DFT results

amorphous Si3N4 with 4.3 NH2 and 4.3 NH per nm², surface N atom (bonded to H and Si, and to O of the adsorbate; 0.6 Å below the adsorbate-free surface's top heavy atom) beside adsorbed atomic O, coverage 0.86 per nm²
functional: r2SCAN on r2SCAN+rVV10 geometries
remark: one small patch, and a learned potential made the glass; the surface is metastable, as it has a lower form; a bond of the surface opens; less sure, as electrons probably drifted into a level that the hole pulls down
atoms-in-molecules (AIM) charge on N with the core vacancy present and its charge counted: -0.91 e